{"formula": "InAlP2", "sg": "P-4m2", "case": "+0.5% uniaxial strain along [001]", "xc": "SevenNet-0 (machine-learned potential)", "strain energy [meV/atom]": 0.122, "stress along the uniaxial loading direction (positive for tension) [GPa]": 0.331}
{"formula": "ordered W₀.₅Mo₀.₅S₂", "case": "two-dimensional (2D) nanosheet, uniaxial strain of +0.75% in the sheet plane, transverse to the shortest primitive vector", "xc": "Stillinger-Weber (force field)", "strain energy [meV/atom]": 0.539, "uniaxial stress as force per unit width (positive for tension) [N/m]": 0.814}
{"formula": "ordered In₀.₂₅Ga₀.₇₅N", "sg": "P6₃mc", "case": "under +2.25% shear between [1-100] and [0001]", "xc": "PET-OMat-S (machine-learned potential)", "strain energy [meV/atom]": 1.638, "tangential stress [GPa]": 1.799}
{"formula": "BaPbSn2O6", "sg": "Amm2", "case": "+1.6% biaxial strain in the (001) plane, other dimensions held", "xc": "rev-vdW-DF2", "strain energy [meV/atom]": 6.674, "⟨σ_∥⟩ (tension positive) [GPa]": 4.891}
{"formula": "CoPtNi₂Si₄", "sg": "Pm", "case": "+2% strain applied along the [001] axis", "xc": "GFN1-xTB (tight binding)", "remark": "doubtful: it relaxed to a cell whose proportions differ from the given one's by over 8%", "strain energy [meV/atom]": 1.679, "stress along the uniaxial loading direction (positive for tension) [GPa]": 1.823}
{"formula": "lanthanum lutetium oxide", "sg": "P3m1", "case": "under uniaxial strain of +1.6% in the [0001] direction, other dimensions fixed", "xc": "SevenNet-l3i5+D3(BJ) (machine-learned potential)", "strain energy [meV/atom]": 1.691, "stress along the uniaxial loading direction (positive for tension) [GPa]": 2.309}
{"formula": "ordered BaZr₀.₅Ti₀.₅O₃", "sg": "Fm-3m", "case": "under uniaxial strain of -1.5% in the [111] direction, other dimensions fixed", "xc": "DFT (PBE)", "strain energy [meV/atom]": 3.056, "stress along the uniaxial loading direction (positive for tension) [GPa]": -4.486}
{"formula": "cubic boron phosphide", "case": "+2.4% biaxial strain parallel to (110), zero out-of-plane strain", "xc": "MACE-MPA-0 (machine-learned potential)", "strain energy [meV/atom]": 15.12, "⟨σ_∥⟩ (tension positive) [GPa]": 8.318}
{"formula": "YSc₃O₆", "sg": "R3", "case": "under uniaxial strain of +2.4% in the [0001] direction, other dimensions fixed", "xc": "DFT (PBEsol)", "strain energy [meV/atom]": 3.622, "stress along the uniaxial loading direction (positive for tension) [GPa]": 4.187}
{"formula": "Hf₆CoNi₃Si₆", "sg": "Cm", "case": "biaxial ε_∥ = +0.75%, (001) plane", "xc": "PET-OMat-S (machine-learned potential)", "strain energy [meV/atom]": 1.660, "⟨σ_∥⟩ (tension positive) [GPa]": 2.251}
{"formula": "fresnoite (Ba₂TiSi₂O₈)", "case": "biaxial ε_∥ = -2.25%, (100) plane", "xc": "DFT (LDA)", "strain energy [meV/atom]": 6.729, "⟨σ_∥⟩ (tension positive) [GPa]": -3.353}
{"formula": "MnCoB₄", "sg": "Pmm2", "case": "biaxial ε_∥ = +2.4%, (001) plane", "xc": "CHGNet 0.3.0 (machine-learned potential)", "strain energy [meV/atom]": 9.967, "⟨σ_∥⟩ (tension positive) [GPa]": 8.435}